crystal; method; remark; result
Mo(cyclo[CCHCHCHCH])Cp adsorbed on Mo(111); r2SCAN+rVV10//rev-vdW-DF2; the same calculation in rev-vdW-DF2 missed its lab check; formation energy (against Mo(s), CH4(g) and H2(g)) 9.03 eV
Hf(HCl)NCl2 on the mixed hafnium/nitrogen-terminated HfN (100) surface; rev-vdW-DF2; this method missed its lab check; formation energy (against Hf(s), HCl(g), NH3(g) and H2(g)) -5.91 eV